gallium zinc oxide (amorphous, 1 Ga per 1 Zn), Ga atom (bonded to 5 O at 1.84 to 2.07 Å), undefected host, quenched structure no. 3 by DFT (r2SCAN) (remark: such values missed their lab check; a learned potential made the glass) -> ⁷¹Ga quadrupolar coupling constant C_Q 16.6 MHz, asymmetry parameter η of the electric field gradient tensor 0.43
amorphous indium gallium zinc oxide with an atomic ratio of In:Ga:Zn = 2:3:1, Ga atom (bonded to 4 O at 1.82 to 1.86 Å), undefected host, quenched structure no. 4 by HSE06 on r²SCAN geometries (remark: such values missed their lab check; a learned potential made the glass) -> ⁷¹Ga quadrupolar coupling constant C_Q -4.6 MHz
non-crystalline Ga$_{2}$O$_{3}$, Ga atom (bonded to 4 O at 1.84 to 1.86 Å) (the higher in coupling of 2 such), undefected host, quenched structure no. 7 by HSE06 on r²SCAN geometries (remark: such values missed their lab check; a learned potential made the glass) -> ⁷¹Ga quadrupolar coupling constant C_Q 11.5 MHz
amorphous indium gallium zinc oxide with an atomic ratio of In:Ga:Zn = 1:4:1, Ga atom (bonded to 5 O at 1.87 to 2.07 Å), undefected host, quenched structure no. 4 by HSE06 on r²SCAN geometries (remark: such values missed their lab check; a learned potential made the glass) -> ⁷¹Ga quadrupolar coupling constant C_Q -19.3 MHz
gallium zinc oxide (amorphous, 2 Ga per 1 Zn), Ga atom (neighbours O at 1.83, 1.85 and 1.95 Å; H at 1.52 Å; nearest metal Ga at 2.72 Å; 1.52 Å from the defect) at an O vacancy holding two H (charge 0; as two H on metals; the missing O was bonded to 3 Ga; nearest metals Ga at 1.8 Å, Ga at 2.1 Å, Ga at 2.2 Å, Zn at 3.4 Å and Ga at 3.5 Å) by LAK on r²SCAN geometries (remark: such values missed their lab check; a learned potential made the glass) -> ⁷¹Ga quadrupolar coupling constant C_Q -34.3 MHz, asymmetry parameter η of the electric field gradient tensor 0.85
indium gallium oxide (amorphous, 1 In per 2 Ga), Ga atom (bonded to 4 O; 2.57 Å from the defect) at an O vacancy holding two H (charge 0; as two H on metals; the missing O was bonded to 3 Ga; nearest metals Ga at 1.9 Å, Ga at 2.3 Å, Ga at 2.4 Å, Ga at 2.9 Å and Ga at 3.0 Å) by LAK on r²SCAN geometries (remark: such values missed their lab check; a learned potential made the glass) -> ⁷¹Ga quadrupolar coupling constant C_Q -17.5 MHz
amorphous In-Ga-Zn oxide (In:Ga:Zn = 1:3:6), Ga atom (bonded to 4 O; to 5 O without the defect; 3.22 Å from the defect) at an O vacancy holding two H (charge +2; as one H on metal and a hydroxyl; the missing O was bonded to 1 Ga and 3 Zn; nearest metals Ga at 1.6 Å, Zn at 2.1 Å, Zn at 2.1 Å, Zn at 2.6 Å and In at 3.4 Å) by DFT (r2SCAN) (remark: such values missed their lab check; a learned potential made the glass) -> ⁷¹Ga quadrupolar coupling constant C_Q 25.9 MHz, asymmetry parameter η of the electric field gradient tensor 0.70
indium gallium oxide (amorphous, 2 In per 1 Ga), Ga atom (bonded to 5 O; 3.35 Å from the defect) at an O vacancy (charge +2; the missing O was bonded to 4 In; nearest metals In at 2.1 Å, In at 2.2 Å, In at 2.4 Å, In at 2.7 Å and In at 3.2 Å) by LAK on r²SCAN geometries (remark: such values missed their lab check; a learned potential made the glass) -> ⁷¹Ga quadrupolar coupling constant C_Q -25.9 MHz
amorphous Ga-Zn oxide (Ga:Zn = 5:1), Ga atom (bonded to 4 O at 1.78 to 1.91 Å), defect-free, quenched sample 4 by DFT (r2SCAN) (remark: such values missed their lab check; a learned potential made the glass) -> ⁷¹Ga quadrupolar coupling constant C_Q -22.4 MHz, asymmetry parameter η of the electric field gradient tensor 0.46
amorphous indium gallium zinc oxide with an atomic ratio of In:Ga:Zn = 5:1:3, Ga atom (neighbours O at 1.80, 1.85, 1.87 and 1.89 Å; nearest metal Ga at 3.25 Å; 2.45 Å from the defect) at interstitial H (charge +1; as a hydroxyl; nearest metals In at 2.5 Å, Ga at 2.5 Å, Zn at 2.9 Å, In at 2.9 Å and In at 3.1 Å) by DFT (r2SCAN) (remark: such values missed their lab check; a learned potential made the glass; includes a lasting rearrangement of the glass) -> ⁷¹Ga quadrupolar coupling constant C_Q -15.5 MHz, asymmetry parameter η of the electric field gradient tensor 0.66
indium gallium oxide (amorphous, 1 In per 5 Ga), Ga atom (bonded to 4 O; 3.73 Å from the defect) at an O vacancy (charge +2; the missing O was bonded to 3 Ga; nearest metals Ga at 2.2 Å, Ga at 2.6 Å, Ga at 2.9 Å, Ga at 3.1 Å and Ga at 3.1 Å) by DFT (r2SCAN) (remark: such values missed their lab check; a learned potential made the glass) -> ⁷¹Ga quadrupolar coupling constant C_Q -20.9 MHz, asymmetry parameter η of the electric field gradient tensor 0.71
amorphous indium gallium zinc oxide with an atomic ratio of In:Ga:Zn = 4:1:1, Ga atom (bonded to 4 O at 1.82 to 1.87 Å) (the highest in coupling of 3 such), undefected host, quenched structure no. 5 by HSE06 on r²SCAN geometries (remark: such values missed their lab check; a learned potential made the glass; the sign means little, as η is near 1) -> ⁷¹Ga quadrupolar coupling constant C_Q 11.5 MHz
amorphous In-Ga-Zn oxide (In:Ga:Zn = 1:2:1), Ga atom (with a share of the trapped electrons; neighbours O at 1.85, 1.87 and 1.87 Å; nearest metal Zn at 2.48 Å; 1.28 Å from the defect) at an O vacancy (charge 0; the missing O was bonded to 2 Ga and 2 Zn; nearest metals Ga at 1.3 Å, Zn at 1.8 Å, Zn at 2.0 Å, Ga at 2.4 Å and Ga at 3.2 Å) by LAK on r²SCAN geometries (remark: such values missed their lab check; a learned potential made the glass; includes a lasting rearrangement of the glass) -> ⁷¹Ga quadrupolar coupling constant C_Q 13.9 MHz, asymmetry parameter η of the electric field gradient tensor 0.45
amorphous indium gallium zinc oxide with an atomic ratio of In:Ga:Zn = 3:2:1, Ga atom (bonded to 5 O; 2.64 Å from the defect) at an O vacancy holding one H (charge +1; as H on metal; the missing O was bonded to 1 In, 2 Ga and 1 Zn; nearest metals Ga at 1.8 Å, In at 2.0 Å, Ga at 2.6 Å, Zn at 3.1 Å and Ga at 3.2 Å) by DFT (r2SCAN) (remark: such values missed their lab check; a learned potential made the glass) -> ⁷¹Ga quadrupolar coupling constant C_Q 23.2 MHz, asymmetry parameter η of the electric field gradient tensor 0.20
indium gallium oxide (amorphous, 1 In per 1 Ga), Ga atom (bonded to 4 O at 1.77 to 1.88 Å), undefected host, quenched structure no. 8 by DFT (r2SCAN) (remark: such values missed their lab check; a learned potential made the glass; the sign means little, as η is near 1) -> ⁷¹Ga quadrupolar coupling constant C_Q 17.4 MHz, asymmetry parameter η of the electric field gradient tensor 0.92
gallium zinc oxide (amorphous, 1 Ga per 5 Zn), Ga atom (bonded to 4 O; 3.69 Å from the defect) at an O vacancy (charge 0; the missing O was bonded to 1 Ga and 3 Zn; nearest metals Ga at 1.6 Å, Zn at 1.7 Å, Zn at 2.6 Å, Zn at 2.8 Å and Ga at 3.2 Å) by DFT (r2SCAN) (remark: such values missed their lab check; a learned potential made the glass) -> ⁷¹Ga quadrupolar coupling constant C_Q -12.6 MHz, asymmetry parameter η of the electric field gradient tensor 0.49